First-principles data

A (0001)-oriented surface of hexagonal MnFe3 intermetallic (P63/mmc, no. 194) (slab thickness = 3.9 Å) was studied in DFT-PBEsol (remark: doubtful), where its net magnetic moment μ equals 0.36 μB/atom.